Calculated properties

We ran rev-vdW-DF2 with HSE06 band edges on interstitial Mn in rhombohedral Bi2Se3 (space group R-3m) (with the pure elements as reservoirs) (remark: a lower state may be missing; not checked against measurements) and found that its energy of defect formation with the Fermi level at the gap centre is -0.36 eV and its favored charge state for the Fermi level at the gap center is 2 e.

When silicon incorporated on the aluminum sublattice in Al₄AsSb₃ (space group P4̄3m) (ordered alloy, chemical potentials referenced to the elemental phases) is calculated with HSE (remark: not checked against measurements), the energy of defect formation with the Fermi level at the gap centre is 1.27 eV, the favored charge state for the Fermi level at the gap center is 1 e and the formation energy at the VBM for charge state +1 is 0.56 eV.

When scandium incorporated on the aluminum sublattice in AlGa₃P₄ (space group P4̄3m) (ordered alloy, chemical potentials referenced to the elemental phases) is calculated with HSE (remark: a hybrid suits this metal reservoir poorly; not checked against measurements), the energy of defect formation with the Fermi level at the gap centre is -0.10 eV, the favored charge state for the Fermi level at the gap center is 0.00 e and the formation energy at the VBM for charge state 0 is -0.10 eV.

When Sc on Cd's site in zinc-blende CdS (space group F-43m) (with the pure elements as reservoirs) is calculated with r²SCAN with HSE06 band edges (remark: not checked against measurements), the energy of defect formation with the Fermi level at the gap centre is -3.17 eV and the favored charge state for the Fermi level at the gap center is 1 e.

We ran rev-vdW-DF2 with HSE06 band edges on scandium incorporated on the magnesium sublattice in CdMg₃Te₄ (space group P4̄3m) (ordered alloy, chemical potentials referenced to the elemental phases) (remark: not checked against measurements) and found that its energy of defect formation with the Fermi level at the gap centre is -0.17 eV and its favored charge state for the Fermi level at the gap center is 1 e.

We ran HSE on Ta on Zn's site in Zn4SeS3 (space group P-43m) (an ordered alloy, with the pure elements as reservoirs) (remark: a hybrid suits this metal reservoir poorly; not checked against measurements) and found that its energy of defect formation with the Fermi level at the gap centre is 2.15 eV, its favored charge state for the Fermi level at the gap center is 1 e, its formation energy at the VBM for charge state +3 is -1.13 eV, its formation energy at the VBM for charge state +2 is -0.51 eV, its formation energy at the VBM for charge state +1 is 0.63 eV and its formation energy at the VBM for charge state 0 is 3.36 eV.

When yttrium incorporated on the aluminum sublattice in Al₃As₄In (space group P4̄3m) (ordered alloy, chemical potentials referenced to the elemental phases) is calculated with r²SCAN with HSE06 band edges (remark: not checked against measurements), the energy of defect formation with the Fermi level at the gap centre is -0.51 eV and the favored charge state for the Fermi level at the gap center is 0.00 e.

We ran HSE on Co on In's site in InAlP2 (space group P-4m2) (with the pure elements as reservoirs) (remark: a hybrid suits this metal reservoir poorly; not checked against measurements) and found that its energy of defect formation with the Fermi level at the gap centre is 0.29 eV, its favored charge state for the Fermi level at the gap center is -1 e, its formation energy at the VBM for charge state 0 is 1.11 eV and its formation energy at the VBM for charge state -1 is 1.42 eV.